With ωB97M-V/SMD//B3LYP-D4, we obtain for Si-O bond cleavage in Si(OH)3-OH by H3PO4 in aqueous solution (3 further explicit waters, etchant at 1 mol/L, associative path) (remark: this method missed its lab check) a ΔG of the product complex vs. separated reactants (25 °C) of 13.5 kJ/mol.

Calculations on a vacancy of Si next to interstitial O in 4H-SiC in P63mc (4H polytype, charge +1, spin 1/2, on the hexagonal site of Si, about Cs symmetry, nucleus: Si with 4 C at 1.87 to 1.98 Å, 3.15 Å from the atom with the most spin) with r2SCAN on HSE06 geometries (remark: a lower, rearranged state exists) yield a ∫(ρ↑ − ρ↓) dV over the atom's Voronoi cell of 0.001 electrons.

Calculations on the ligand transfer F* + HCl → Cl* + HF, which hands Cl to a top Hf atom (originally bonded to 6 F) on a-HfF4 (1.39 nm² cell) with r2SCAN+rVV10 (remark: not checked against measurements; one site of one small amorphous model) yield an adsorption energy of the reactant in the initial state, negative when bound of -0.58 eV, an energy of reaction between the separated reactants and the separated products of 0.19 eV, an energy of reaction from the isolated reactants to the adsorbed products, without desorption of -0.46 eV and a desorption energy (E_des) of the gas-phase product of 0.64 eV.

Calculations on a Ga atom (bonded to 4 O; 3.50 Å from the defect) at an O vacancy holding one H (charge +1; as H on metal; the missing O was bonded to 2 In and 1 Ga; nearest metals In at 2.1 Å, In at 2.4 Å, Zn at 2.6 Å, Ga at 2.7 Å and Zn at 3.1 Å) in amorphous multicomponent oxide with In, Ga and Zn cations in a mole ratio of 2:1:1 with LAK on r2SCAN geometries (remark: such values missed their lab check; a learned potential made the glass) yield a ⁷¹Ga quadrupole coupling constant (C_Q) of -20.1 MHz.